Calculated properties

r²SCAN predicts that Cr$_2$Ru$_3$Ir$_3$ [Pm] has a total magnetic moment per atom of 0.20 Bohr magnetons per atom.

r²SCAN predicts that fluorcaphite (SrCa$_4$(PO$_4$)$_3$F) has an ab-plane hole mass of 18 mₑ and a hole effective mass along [001] of 6.7 mₑ.